Calculated properties

We ran MACE-MPA-0 (machine-learned potential) on Pt2Au2Mg3Ag (R-3m) and found that its elastic Debye temperature θD is 190.6 K.